* LiSr2AsO in No. 123: r2SCAN meta-GGA hole effective mass mh* harmonically averaged over directions 0.188 mₑ
* TiSnTe4 in P3m1, +0.75% biaxial strain in the (0001) plane: DFT-LDA average DOS within approximately ±0.2 eV of the Fermi level 0.592 states/eV per atom, elastic strain energy 0.492 meV atom⁻¹, average in-plane stress (σxx + σyy)/2 (tensile > 0) 0.562 GPa
* V6CuAu in No. 200: MACE-MPA-0 (machine-learned potential) polycrystalline longitudinal sound velocity 4.740 km s⁻¹, polycrystalline transverse sound velocity 2.260 km s⁻¹, Debye temperature ΘD from the average sound velocity 315.2 K
* SrLa2TiO6 in C2/m: MACE-MPA-0+D3(BJ) (machine-learned potential) E_form -3.4 eV/atom
* TaWPt6 in P-6m2: HSE06 hybrid DFT softest optical mode frequency at q = 0 (negative if unstable) 74.97 cm-1
* Bi2ScO4F in C2/m: r2SCAN+D3(BJ)-ATM average volume per atom 14 Å³/atom
* CsNa2BiBr6 in R3, +1.2% biaxial strain in the (0001) plane: PET-OMat-S (machine-learned potential) elastic strain energy 0.713 meV atom⁻¹, average in-plane stress (σxx + σyy)/2 (tensile > 0) 0.251 GPa
* Zr3Sc3Ru2Pt4 in I4/mmm: GGA-PBEsol bulk modulus B0 171 GPa
* In2CF2 in No. 164: DFT-LDA bulk modulus B0 137 GPa
* AlInGa2S4Se2 in No. 1: GGA-PBEsol (remark: doubtful: it relaxed to a cell whose proportions differ from the given one's by over 8%) hole effective mass mh* harmonically averaged over directions 0.897 mₑ, GH 17.78 GPa, polycrystalline Young's modulus (Hill) 44.80 GPa, maximum phonon frequency at Γ (simulation cell) 422.8 cm-1, InGaS2Se–AlGaS2Se mixing energy (Cm endmembers as reference) -2.094 meV atom⁻¹, Poisson's ratio νH in the Hill approximation 0.260
* TaPd3 in No. 59, lattice parameters set to TaNi3 values: r2SCAN meta-GGA softest optical mode frequency at q = 0 (negative if unstable) 152.0 cm-1
* ZrZn2 in P-62m: HSE06 hybrid DFT (remark: doubtful: the average over energy may be far from the value at the Fermi level itself, and can even change the other way) average DOS within approximately ±0.2 eV of the Fermi level 0.208 states/eV per atom